First-principles data

Ag4Sn2S2TeSe3 (space group P1, no. 1)
functional: r2SCAN meta-GGA
remark: doubtful: the gap is so narrow that the bands may be inverted
electron effective mass: 0.06 m_0

Al2B4As3Sb3 (space group P3m1, no. 156)
functional: DFT-LDA
remark: doubtful
electron effective mass: 0.19 m_0